First-principles data

SevenNet-0 (machine-learned potential) predicts that trigonal LiNbS2 [No. 156] has a transverse wave speed cT in a polycrystalline solid of 2.377 km s⁻¹ and a Debye temperature ΘD from the average sound velocity of 314.1 K.
GGA-PBE gives hexagonal NbP [No. 194] a transverse wave speed cT in a polycrystalline solid of 4.109 km s⁻¹ and a Debye temperature ΘD from the average sound velocity of 539.8 K.
GGA-PBEsol gives orthorhombic Pb2ZrGeO6 [No. 38] a transverse wave speed cT in a polycrystalline solid of 2.235 km s⁻¹ and a Debye temperature ΘD from the average sound velocity of 313.2 K.
r²SCAN gives hexagonal ordered Sn0.5Ge0.5 [No. 186] a transverse wave speed cT in a polycrystalline solid of 2.500 km s⁻¹ and a Debye temperature ΘD from the average sound velocity of 269.4 K.